Simulation summary

DFT-r2SCAN gives La₃Mg₂Pd₃ (P6₃/mcm, hexagonal) a La 5d contribution to N(E_F) in states per eV per La atom of 1.19, a La 4f contribution to N(E_F) in states per eV per La atom of 0.11 and a Pd 4d contribution to N(E_F) in states per eV per Pd atom of 0.13.

r²SCAN+rVV10 gives FeVSe₄ (Cm, monoclinic) a logarithmic derivative of the magnetic moment with respect to volume of 1.36 and a bulk modulus of elasticity of 29.5 GPa.

DFT-r2SCAN gives Fe₅B₂As (I4/mcm, tetragonal) a ρλ along the worst axis of 34.8 ×10⁻¹⁶ Ω m².

DFT-r2SCAN gives Mn₃Sn₂S₂ (R-3m, rhombohedral) an E_f of -0.4 eV per atom.

DFT-r2SCAN gives Ta4NiGe (I422) an E_f of -0.4 eV per atom.

r²SCAN+rVV10 gives La3PTe2 (Immm) an EFG V_zz (P) of 2.48 ×10²¹ V/m², an EFG asymmetry parameter η at the P site of 0.20, an EFG V_zz (Te) of -3.61 ×10²¹ V/m² and an EFG asymmetry parameter η at the Te site of 0.71.

DFT-r2SCAN predicts that RbRa₂IrO₆ (P2₁/c, monoclinic) has a computed band gap of 0.0 eV.

DFT-r2SCAN gives HfCuAu (I4mm, tetragonal) a Re ε_r at 633 nm wavelength of 9.2 and an imaginary part of the relative permittivity at 633 nm of 18.